DFT results

When a surface Zr atom (bonded to 6 O, and to N of the adsorbate; 1.3 Å below the adsorbate-free surface's top heavy atom) beside intact adsorbed benzotriazole on hydroxylated monoclinic ZrO2(-111), with 4.5 bridging OH per nm² (coverage 0.75 per nm²) is calculated with HSE06 ΔSCF on r2SCAN+rVV10 geometries (remark: its lab check passed, but had no case like this; its calibration, in a metal, may not carry over; at best metastable, as a reacted form is lower; a bond of the surface opens; less sure for a transition metal in a compound), the BE(Zr 3d5/2) relative to E<sub>vac</sub> of the surface prior to adsorption (single-line experimental calibration) is 186.38 eV.
We ran PBEsol ΔSCF on r2SCAN+rVV10 geometries on a Zr atom (bonded to 4 Cl, and to N and 2 Ta of the surface) of intact adsorbed ZrCl4 on adsorbate-free cubic-phase TaN(100) with structural distortion (adsorbate coverage of 0.65 per nm²) (remark: its lab check passed, but had no case like this; the thin slab distorts; the surface is metastable, as it has a lower form; the slab is probably too thin, so it may be 0.4 eV off; its calibration, in a metal, may not carry over; less sure for a transition metal in a compound) and found that its Zr 3d5/2 binding energy (referenced to the Fermi level, calibrated to one measured line) is 179.87 eV.
We ran HSE06 ΔSCF on r2SCAN+rVV10 geometries on a Zr atom (in Cl3Zr; bonded to 3 Cl, and to 3 O of the surface) of reacted ZrCl4 (split into Cl3Zr (on O) and Cl (with no bond to the surface)) on Si(111), with one OH on each top Si atom (coverage 0.87 per nm²) (remark: its lab check passed, but had no case like this; an idealized termination; its calibration, in a metal, may not carry over; other products may be lower; less sure, as electrons probably drifted into a level that the hole pulls down; less sure for a transition metal in a compound) and found that its BE(Zr 3d5/2) relative to E<sub>vac</sub> of the surface prior to adsorption (single-line experimental calibration) is 187.04 eV.
When a Zr atom (bonded to 4 Cl, and to O of the surface) of intact adsorbed ZrCl4 on OH- and NH-covered beta-phase Si<sub>3</sub>N<sub>4</sub>(0001) (6.0 and 6.0 per nm², respectively) (adsorbate coverage of 0.67 per nm²) is calculated with HSE06 ΔSCF on r2SCAN+rVV10 geometries (remark: its lab check passed, but had no case like this; the surface is metastable, as it has a lower form; its calibration, in a metal, may not carry over; a bond of the surface opens; less sure for a transition metal in a compound), the BE(Zr 3d5/2) relative to E<sub>vac</sub> of the surface prior to adsorption (single-line experimental calibration) is 188.09 eV.